Calculated properties

Compound; Symmetry; Theory; ΔE_f [eV atom⁻¹]
Cr2Zr2TiO12; C2/c, no. 15; r2SCAN; -2.67
Mg4AgP3; Imm2; HSEsol; -0.58
ordered Sn0.75Si0.25S2; C2/m, no. 12; r2SCAN+rVV10; -0.55
AgVMoTeO8; P-1, no. 2; r2SCAN; -1.71
ordered Mg0.5Zn0.5O; Pna21, no. 33; r2SCAN+rVV10; -2.29
β-silicon triboride; -; r2SCAN; -0.04
Ta3ZnN; Cmcm, no. 63; r2SCAN; -0.62
Ti2SiC MAX phase; -; r2SCAN; -0.85